DFT results

Ge4SeS3 (P-1), point defect As_Ge, site 2i at 0.11 0.25 0.12, in the growth that favours it most / r²SCAN+rVV10 with HSE06 band edges / formation energy (charge +1, Fermi level at VBM): 0.31 eV / formation energy (charge 0, Fermi level at VBM): 1.42 eV / formation energy (charge -1, Fermi level at VBM): 2.24 eV